First-principles data

formula	system	theory	result
SiO2(101) (α-cristobalite, 4.9 F/nm²)	etch step (*O)2SiF2 + CHF3(g) → (*O)SiF3 + *OCHF2 (CHF3 breaking the Si-O back bond; once the site has reacted with 1 HF), simulation box with 1.63 nm² in-plane area	r2SCAN+rVV10	interatomic distance between the newly bonded Si and F atoms in the product 1.56 Å; interatomic distance between the newly bonded O and C atoms in the product 1.38 Å
Si(100) 2×1 with both atoms of every dimer bearing one F	etch step (*Si)2(*SiF)SiF + HF(g) → (*Si)(*SiF)SiF2 + *SiH (HF breaking the Si-Si back bond), periodic surface cell, 1.18 nm² in area	r2SCAN+rVV10	new silicon–fluorine bond length in the product 1.59 Å; new silicon–hydrogen bond length in the product 1.49 Å